Simulation summary

C2 adsorbed on Mo(321)
functional: rev-vdW-DF2
shortest bond from adsorbate C to surface Mo: 2.07 Å
C-C bond length within the adsorbate: 1.38 Å